DFT results

With GGA-PBEsol, we obtain for a freestanding sheet of Sn<sub>2</sub>PtS<sub>4</sub>Se<sub>2</sub> (in-plane ε<sub>xx</sub> = ε<sub>yy</sub> = +1.6%) a ΔE vs. the undeformed cell of 5.420 meV atom⁻¹ and a mean normal membrane stress (tension positive) of 1.401 N/m.